Computed values

| Crystal | Space group | Case | Functional | Remark | Result |
|---|---|---|---|---|---|
| Ba5Se4Te | Immm | (100) surface, 7.0 Å film | DFT (r2SCAN) | - | electron affinity (EA) 2.30 eV |
| U2CrN3 | Immm | (010) surface, 7.4 Å film | MACE-MPA-0 (machine-learned potential) | - | γ_surf 1.96 J/m^2 |
| AuPdCa2 | Fm-3m | (110) slab, 10.0 Å thick film | BEEF-vdW | - | E_vac − EF 3.02 eV |
| V3Ba2O9 | P2_1 | - | AM05 | - | largest local spin magnetic moment μ_spin 0.914 Bohr magnetons |
| Sr6S5Se | C2/m | Ba substituting for Sr (site 1 of 2), 1 in 24 | hybrid DFT (HSE06) | - | calculated maximum gap around the Fermi energy 3.390 eV; calculated electronic gap between occupied and empty levels 3.390 eV |
| rock-salt InSe | - | (001) slab, 17.4 Å thick film | hybrid DFT (HSE06) | doubtful: it includes the strain energy of another functional's geometry | γ_surf 0.20 J/m^2 |
| KBiSTe | R3m | neutral Bi-on-S antisite, 28-atom cell | DFT (r2SCAN) | - | cell spin magnetic moment 1 Bohr magnetons; largest local spin magnetic moment μ_spin 0.335 Bohr magnetons |
| VTl2AgCl6 | - | slab model of the (10-10) surface, approximately 12 Å thick, indexed in the ordered unit cell, with I on the outermost Cl sites | DFT (r2SCAN) | - | ionisation energy 5.79 eV |
| Y4SbBi3 | P2/c | substitutional arsenic impurity at the bismuth site (AsBi) (site 3 of 3), 1 in every 12 substituted | DFT (LDA) | doubtful | electronic DOS in a window of about ±0.4 eV centered on the Fermi energy 0.163 states/eV per atom |
| Sc2C | R-3m | (11-20) slab, 13.2 Å thick film | DFT (r2SCAN) | - | γ_surf 1.88 J/m^2 |
| Bi2BaF12 | P-1 | nanosheet, thickness 1 layer | rVV10 | - | effective mass of electrons 1.22 m₀ |
| NiPdFe | I4mm | - | hybrid DFT (HSE06) | doubtful: it includes the strain energy of another functional's geometry | E_f -0.18 eV per atom |
| HfRhNi2 | P4/mmm | Ir substituting for Rh, 1 in 8 | DFT-PBEsol | - | electronic DOS in a window of about ±0.4 eV centered on the Fermi energy 0.858 states/eV per atom; cell spin magnetic moment 0.001 Bohr magnetons; largest local spin magnetic moment μ_spin 0.000 Bohr magnetons |
| Cu2ZnGeTe2Se2 | Fmm2 | - | DFT (r2SCAN) | - | electronic DOS in a window of about ±0.4 eV centered on the Fermi energy 0.138 states/eV per atom; alloy formation enthalpy from the I-42m parent compounds Cu2ZnGeTe4 and Cu2ZnGeSe4 22.82 meV per atom |
| CoVSrP2 | I-4m2 | (100) slab, 3.8 Å thick film | PBEsol+SOC | - | γ_surf 1.47 J/m^2 |
| GaNiPdMn | I-4m2 | - | r²SCAN+SOC | - | electronic DOS in a window of about ±0.2 eV centered on the Fermi energy 0.394 states/eV per atom; largest local spin magnetic moment μ_spin 3.881 Bohr magnetons; highest atom-resolved orbital moment mL in absolute value 0.035 Bohr magnetons |
| AlNb5 | Cmmm | (010) slab, 13.6 Å thick film | r²SCAN+SOC | doubtful: it includes the strain energy of another functional's geometry | γ_surf 2.54 J/m^2 |
| Al2GaAs3 | P3m1 | (11-20) slab, 8.0 Å thick film | MS2 | - | ionisation energy 5.50 eV |
| Ga3Cu4ScO8 | P2/m | neutral oxygen vacancy (VO) (site 2 of 4), 32-atom supercell | DFT (r2SCAN) | - | average outward displacement of the defect's nearest neighbors -0.116 Å; displacement d_max of the most displaced host atom 0.657 Å |
| MnSbS2Cl | Pnma | (010) slab, 7.5 Å thick film | hybrid DFT (HSE06) | not the ground state | ionisation energy 6.28 eV |
| SnAg2Te3 | Cmc2_1 | - | HISS | - | effective mass of electrons 0.11 m₀ |
| Cu3Ni3Co | R3m | - | DFT-PBEsol | - | electronic DOS in a window of about ±0.2 eV centered on the Fermi energy 0.961 states/eV per atom; spin polarization ratio near the Fermi energy -63.21 %; largest local spin magnetic moment μ_spin 1.637 Bohr magnetons |
| AlPd4Sc5 | P4/mmm | (101) slab, 9.7 Å thick film | hybrid DFT (HSE06) | - | E_vac − EF 3.69 eV |
| GaLa3O | C2/m | neutral lanthanum vacancy (VLa) (15-fold site), 30-atom supercell | hybrid DFT (HSE06) | - | electronic DOS in a window of about ±0.4 eV centered on the Fermi energy 0.677 states/eV per atom |
| SnInLa3CaGe4 | Pm | - | DFT (r2SCAN) | - | mean La–neighbor distance (15 nearest neighbors) 3.557 Å; mean Ca–neighbor distance (15 nearest neighbors) 3.536 Å |
| RuPdF6 | R-3 | - | optB88-vdW | - | calculated electronic band gap 0.00 eV |
| Ga4CuPt3Ca2 | P-4m2 | substitutional sodium impurity at the calcium site (NaCa), 1 in every 8 substituted | DFT (r2SCAN) | - | electronic DOS in a window of about ±0.4 eV centered on the Fermi energy 0.424 states/eV per atom |
| Al4Cu2AgIr | P3m1 | neutral iridium antisite on the aluminum site (IrAl) (next to 6 Al, 4 Cu and 3 Ir), 32-atom host supercell, chemical potentials taken from the elemental phases | MACE-MPA-0 (machine-learned potential) | - | energy of formation 1.10 eV |
| Al3In3As4Sb2 | Cm | neutral oxygen in an interstitial position (O_{i}), 36-atom host supercell, chemical potentials taken from the elemental phases | SCAN | doubtful: it includes the strain energy of another functional's geometry | energy of formation -2.10 eV |
| Mn2Hf | P6_3/mmc | - | HSE03 | - | calculated electronic band gap 0.00 eV |
| NiTiZr2 | P4mm | - | AM05 | without LO-TO splitting | top zone-centre optical mode 261 1/cm |
| RuWTi2 | P4/mmm | neutral tungsten vacancy (VW), 32-atom supercell | vdW-DF2 | - | electronic DOS in a window of about ±0.4 eV centered on the Fermi energy 0.935 states/eV per atom |